First-principles data

crystal & space group & method & Bader charge on Se [e] \\
\hline
Li$_{2}$HgGeSe$_{4}$ & Pc, monoclinic & r2SCAN & -0.82 \\